First-principles data

Within PET-OMat-S (machine-learned potential), rhombohedral MgCd2Sn2Se5 [R3m, #160] (remark: without LO-TO splitting) is found to have a top optical phonon of 233 cm⁻¹.

Within HISS+SOC, CdMgSSe [P-4m2] is found to have a calculated band gap of 3.06 eV.

tetragonal MgPt2Al [I4/mmm, #139] was studied in PET-OMat-S (machine-learned potential), where its energy of formation equals -0.93 eV per atom.

Within r2SCAN+D3(BJ)-ATM, trigonal Hf2TaSe4Te2 [P3m1, #156] (-1% strain applied along the [1-100] axis) is found to have a density of states within about 0.2 eV of the Fermi level of 0.348 states/eV per atom, an energy relative to the unstrained cell of 0.811 meV/atom and a uniaxial stress, positive in tension of -0.989 GPa.

trigonal ZrNb2Si2C5 [P3m1, #156] was studied in HSEsol, where its calculated band gap equals 0.00 eV.

Within MS-B86bl, tetragonal BaMgIn3 [I4mm, #107] is found to have an energy of formation of -0.38 eV per atom.

cubic VOs [Pm-3m, #221] was studied in DFT-PBEsol (remark: doubtful), where its density of states within about 0.2 eV of the Fermi level equals 1.337 states/eV per atom.

Within DFT-HSE06, K3Sc3TeSe5 [Cm] is found to have a bulk modulus of 41 GPa.

Within DFT (LDA), orthorhombic TaMoZnPt [Pmmm, #47] (remark: doubtful: it includes the strain energy of another functional's geometry) is found to have an energy of formation of -0.31 eV per atom.

Within DFT-HSE06, monoclinic B5N2SbPAs [Cm, #8] is found to have a density of states within about 0.4 eV of the Fermi level of 0.037 states/eV per atom.

CaYSb [P4/nmm] (on the lattice of CaScSb) was studied in rMS-RPBEl, where its density of states within about 0.2 eV of the Fermi level equals 0.749 states/eV per atom.

trigonal Ta2NbRh9 [P-3m1, #164] was studied in DFT-HSE06, where its elastic constant C33 equals 572.4 GPa, its elastic constant C44 equals 157.5 GPa, its Poisson's ratio (Hill average) equals 0.252, its longitudinal speed of sound in a polycrystal equals 6.270 km/s, its transverse speed of sound in a polycrystal equals 3.610 km/s and its elastic Debye temperature equals 492.4 K.

Within PET-OMAD-S (machine-learned potential), tetragonal Hg2SSe [I-42d, #122] is found to have a volume of 27.0 Å³ per atom.

CaAuP [Cmcm] was studied in DFT-r2SCAN, where its lattice constant a equals 4.265 Å, its lattice constant b equals 7.381 Å, its lattice constant c equals 7.927 Å, its density equals 7.133 g/cm³, its mean distance to the nearest neighbour equals 2.693 Å and its mean distance from Ca to its 12 nearest neighbours equals 3.160 Å.

trigonal LuAl2Si2 [P-3m1, #164] (under biaxial strain of +1.6% in the (0001) plane) was studied in DFT-r2SCAN, where its lowest optical phonon at the zone centre (negative if imaginary) equals 147.4 cm⁻¹.

Within rVV10, trigonal InGeTe3 [P-31m, #162] is found to have a lowest optical phonon at the zone centre (negative if imaginary) of -29.93 cm⁻¹.

Within PET-OMat-S (machine-learned potential), tetragonal AlB2P2As [I-4m2, #119] ((100) plane strained biaxially by +3%, remaining dimensions unchanged) is found to have an energy relative to the unstrained cell of 24.77 meV/atom and a mean in-plane stress, positive in tension of 8.123 GPa.

trigonal In6PAs4Sb [P3m1, #156] was studied in MS1, where its volume equals 29.3 Å³ per atom.

Within DD-RSH-CAM, cubic strontium aluminum niobate [Fm-3m, #225] is found to have a median energy of the optical transitions of 11.92 eV.

Within DFT (LDA), monoclinic Ga4SnO8 [C2/m, #12] (remark: doubtful) is found to have a hole mass (harmonic mean over directions) of 2.846 m_e.

tetragonal LaNiRuSn2 [I-4m2, #119] was studied in DFT-HSE06, where its elastic constant C33 equals 151.3 GPa, its elastic constant C44 equals 55.66 GPa, its Poisson's ratio (Hill average) equals 0.296, its longitudinal speed of sound in a polycrystal equals 4.519 km/s, its transverse speed of sound in a polycrystal equals 2.433 km/s and its elastic Debye temperature equals 291.6 K.

Within DFT-HSE06, orthorhombic Sr3BrCl5 [Amm2, #38] (remark: doubtful: it includes the strain energy of another functional's geometry) is found to have an energy of formation of -2.56 eV per atom.

trigonal SnSbAsO6 [P312, #149] was studied in DFT-r2SCAN, where its lowest optical phonon at the zone centre (negative if imaginary) equals 46.42 cm⁻¹.

WNi3 [I4/mmm] (at 5 GPa) was studied in DFT-r2SCAN (remark: without LO-TO splitting), where its top optical phonon equals 278 cm⁻¹.

trigonal Mg2SeTe [P3m1, #156] (under biaxial strain of -1% in the (0001) plane) was studied in GW (G0W0@PBEsol), where its calculated smallest direct gap equals 2.995 eV.

Within DFT-PBEsol, rhombohedral Ga3B4As7 [R3m, #160] (remark: without LO-TO splitting) is found to have a top optical phonon of 655 cm⁻¹.

Within DFT-HSE06, tetragonal Ni2Cu2InSn [I4mm, #107] is found to have a volume of 14.8 Å³ per atom.

Within r2SCAN+D3(BJ), monoclinic Mg2SnS3O [Cm, #8] (+3.6% shear deformation between [001] and [010]) is found to have an energy relative to the unstrained cell of 1.643 meV/atom and a shear stress of 0.697 GPa.

tetragonal iron(II) sulfide [P4/nmm, #129] (-1% strain applied along the [100] axis) was studied in r2SCAN-L, where its calculated band gap equals 0.00 eV. Experimentally, unstrained FeS (phase not stated) has a band gap of 0.1 eV.

Within PET-OMat-S (machine-learned potential), cubic CuNiP [F-43m, #216] (remark: without LO-TO splitting) is found to have a top optical phonon of 318 cm⁻¹.

Au4Al3 [I4/mmm] (+1.8% shear strain between [110] and [001]) was studied in DFT-PBEsol, where its density of states within about 0.2 eV of the Fermi level equals 0.152 states/eV per atom, its energy relative to the unstrained cell equals 0.754 meV/atom and its shear stress equals 0.839 GPa.

Within DFT-r2SCAN, orthorhombic Cu2GaAlO4 [Pnnm, #58] is found to have a mean electron mass of 0.58 electron masses.